Simulation summary

According to r²SCAN, Ba2Mn2As2O [C2/m] has a calculated energy band gap of 1.16 eV.
At the r2SCAN+U level, Bi2FeGaO6 [P1] shows a calculated energy band gap of 2.55 eV.
According to HSEsol, Sr8Ca15ScSb16 [Cm] has a calculated energy band gap of 0.37 eV.
According to HSE, BaLu2O4 [Cmcm] has a calculated energy band gap of 4.38 eV.
At the r²SCAN level, Hf2TaN3 [C2/c] (no spin) shows a calculated energy band gap of 0.00 eV.
According to r2SCAN+rVV10, Sr4TmO(BO3)3 [Cm] (remark: 4f levels left out) has a calculated energy band gap of 4.65 eV.
According to r2SCAN+rVV10, MgCuP [Pnma] has a calculated energy band gap of 0.19 eV.
At the r²SCAN level, lithium trivanadate [P2_1/m] shows a calculated energy band gap of 1.89 eV.
At the DD-r2SCANH with spin-orbit coupling level, wolframite-type scandium tantalate shows a calculated energy band gap of 6.58 eV.
According to LDA, TiSi2-type titanium digermanide has a calculated energy band gap of 0.00 eV. In the lab, it shows a band gap of 0 eV (metallic, no gap).
According to HSE, Cu2CdO4 [I4_1/a] has a calculated energy band gap of 1.76 eV.
According to HSE, CaZnSiO4·H2O [Cc] has a calculated energy band gap of 5.60 eV.
At the evGW0 level, Ag8InGa7Te8S8 [P1] shows a calculated energy band gap of 1.82 eV.
At the HSE level, hexagonal lanthanum oxysulfide shows a calculated energy band gap of 4.09 eV.
At the HSE level, Ge5As2Te8 [P-3m1] shows a calculated energy band gap of 0.25 eV.
According to r²SCAN, Zr10MnBi5 [I422] has a calculated energy band gap of 0.00 eV.
According to r²SCAN, Zr4V4Ni3Ru [Amm2] has a calculated energy band gap of 0.00 eV.
According to HSE, CaRh2O4 [Pnma] has a calculated energy band gap of 2.77 eV.
At the HSE level, monoclinic tridymite (silica) [Cc] shows a calculated energy band gap of 7.52 eV. Experiment gives SiO2 (phase not stated) a band gap of 9.0 eV (indirect).
According to r2SCAN+rVV10, PrCrTeO6 [P-31c] (remark: 4f levels left out) has a calculated energy band gap of 2.67 eV.
According to r²SCAN, Mg6AuIn3 [P2_1/m] has a calculated energy band gap of 0.00 eV.
According to r²SCAN, tungsten dinitride [Fd-3m] has a calculated energy band gap of 0.96 eV.
At the HSE level, MgBeSn2As4 [I-4] shows a calculated energy band gap of 1.27 eV.
At the HSE level, ZrTi2O6 [C2/m] shows a calculated energy band gap of 4.67 eV.
According to r²SCAN, Pr4Te3I [I4/mmm] (remark: 4f levels left out) has a calculated energy band gap of 0.00 eV.
At the r²SCAN level, Ba16YZr7O32 [P4/mmm] shows a calculated energy band gap of 0.00 eV.
At the PBE0 level, Sr3Ga2O6 [I4/mmm] shows a calculated energy band gap of 3.58 eV.
According to an optimally tuned hybrid with spin-orbit coupling, Al2BiAs [I-42d] has a calculated energy band gap of 1.20 eV.
At the r²SCAN level, Ba2SrTi2O7 [I4/mmm] shows a calculated energy band gap of 2.35 eV.
According to r²SCAN, MgMnBi [P2_1/m] has a calculated energy band gap of 0.00 eV.
According to HSE, Zn2Mn2Nb2O9 [P-3c1] has a calculated energy band gap of 3.25 eV.
At the r²SCAN level, YMgCu10 [R3m] shows a calculated energy band gap of 0.00 eV.